DFT results

1. CaMgVI6 (P312): PBEsol+DMFT largest lasting magnetic moment of any d shell in the paramagnetic regime 3.015 μ_B, largest instantaneous d-shell magnetic moment 3.100 μ_B
2. Sr$_2$TiNbO$_6$ (No. 87), +3% [110] uniaxial strain: PBEsol+DMFT largest lasting magnetic moment of any d shell in the paramagnetic regime 0.151 μ_B, largest instantaneous d-shell magnetic moment 1.432 μ_B, effective mass enhancement 1.236
3. CaRuSi2 (P4/mmm): PBEsol+DMFT largest lasting magnetic moment of any d shell in the paramagnetic regime 0.209 μ_B, largest instantaneous d-shell magnetic moment 1.434 μ_B, effective mass enhancement 1.187
4. platinum manganese (MnPt) (No. 51): PBEsol+DMFT largest lasting magnetic moment of any d shell in the paramagnetic regime 3.927 μ_B, largest instantaneous d-shell magnetic moment 4.032 μ_B
5. MnGa$_4$ (No. 229), under an applied pressure of 8 GPa: PBEsol+DMFT largest lasting magnetic moment of any d shell in the paramagnetic regime 0.566 μ_B, largest instantaneous d-shell magnetic moment 1.936 μ_B, effective mass enhancement 1.596
6. half-Heusler ScNiSb (F-43m): PBEsol+DMFT largest lasting magnetic moment of any d shell in the paramagnetic regime 0.020 μ_B, largest instantaneous d-shell magnetic moment 0.953 μ_B
7. Ru$_2$Ni$_2$Co (No. 71): PBEsol+DMFT largest lasting magnetic moment of any d shell in the paramagnetic regime 0.545 μ_B, largest instantaneous d-shell magnetic moment 1.582 μ_B, effective mass enhancement 1.597
8. MnCoB (No. 46): PBEsol+DMFT largest lasting magnetic moment of any d shell in the paramagnetic regime 2.013 μ_B, largest instantaneous d-shell magnetic moment 2.682 μ_B
9. Sc$_4$ZrTiIn$_6$ (No. 139): PBEsol+DMFT largest lasting magnetic moment of any d shell in the paramagnetic regime 0.502 μ_B, largest instantaneous d-shell magnetic moment 1.695 μ_B, effective mass enhancement 1.082
10. FeGeO3 (Pmma): PBEsol+DMFT largest lasting magnetic moment of any d shell in the paramagnetic regime 3.848 μ_B, largest instantaneous d-shell magnetic moment 3.870 μ_B
11. hexagonal titanium diboride: PBEsol+DMFT largest lasting magnetic moment of any d shell in the paramagnetic regime 0.000 μ_B, largest instantaneous d-shell magnetic moment 1.553 μ_B, effective mass enhancement 1.085
12. hexagonal holmium cobalt boride HoCo3B2 (P6/mmm, #191), +3% strain applied along the [11-20] axis: PBEsol+DMFT largest lasting magnetic moment of any d shell in the paramagnetic regime 0.148 μ_B, largest instantaneous d-shell magnetic moment 1.419 μ_B, effective mass enhancement 1.323
13. ScNiAs (F-43m), -1.5% biaxial strain in the (001) plane: PBEsol+DMFT largest lasting magnetic moment of any d shell in the paramagnetic regime 0.000 μ_B, largest instantaneous d-shell magnetic moment 0.966 μ_B
14. Rh3In (I4/mmm), on the lattice of Pd3In: PBEsol+DMFT largest lasting magnetic moment of any d shell in the paramagnetic regime 0.196 μ_B, largest instantaneous d-shell magnetic moment 1.298 μ_B, effective mass enhancement 1.258
15. Heusler TiFe2Sn (Fm-3m), +5.4% shear strain between [001] and [110]: PBEsol+DMFT largest lasting magnetic moment of any d shell in the paramagnetic regime 0.139 μ_B, largest instantaneous d-shell magnetic moment 1.675 μ_B, effective mass enhancement 1.509
16. W4Rh (R-3m): PBEsol+DMFT largest lasting magnetic moment of any d shell in the paramagnetic regime 0.148 μ_B, largest instantaneous d-shell magnetic moment 1.299 μ_B, effective mass enhancement 1.054
17. LaCr$_2$Si$_2$C (No. 123), -1% [001] uniaxial strain: PBEsol+DMFT largest lasting magnetic moment of any d shell in the paramagnetic regime 0.610 μ_B, largest instantaneous d-shell magnetic moment 1.987 μ_B, effective mass enhancement 1.629
18. Ni$_2$CuIn (No. 139): PBEsol+DMFT largest lasting magnetic moment of any d shell in the paramagnetic regime 0.053 μ_B, largest instantaneous d-shell magnetic moment 0.962 μ_B, effective mass enhancement 1.340
19. MnSeF (No. 156), +2.25% shear, axes [11$\bar{2}$0] and [1$\bar{1}$00]: PBEsol+DMFT largest lasting magnetic moment of any d shell in the paramagnetic regime 4.512 μ_B, largest instantaneous d-shell magnetic moment 4.576 μ_B
20. Mg$_3$CuS$_3$Se (No. 8), in the Mg$_3$CdS$_3$Se lattice: PBEsol+DMFT largest lasting magnetic moment of any d shell in the paramagnetic regime 0.100 μ_B, largest instantaneous d-shell magnetic moment 0.523 μ_B, effective mass enhancement 1.075
21. LiVTe$_2$ (No. 194), in the LiNbTe$_2$ lattice: PBEsol+DMFT largest lasting magnetic moment of any d shell in the paramagnetic regime 0.922 μ_B, largest instantaneous d-shell magnetic moment 2.227 μ_B
22. TiCo2In (Fm-3m): PBEsol+DMFT largest lasting magnetic moment of any d shell in the paramagnetic regime 0.472 μ_B, largest instantaneous d-shell magnetic moment 1.594 μ_B, effective mass enhancement 1.949
23. TiZrIn (No. 107), in the ScZrIn lattice: PBEsol+DMFT largest lasting magnetic moment of any d shell in the paramagnetic regime 0.241 μ_B, largest instantaneous d-shell magnetic moment 1.677 μ_B, effective mass enhancement 1.191
24. MnRhPtAl (No. 216), in the MnCoPtAl lattice: PBEsol+DMFT largest lasting magnetic moment of any d shell in the paramagnetic regime 3.813 μ_B, largest instantaneous d-shell magnetic moment 3.929 μ_B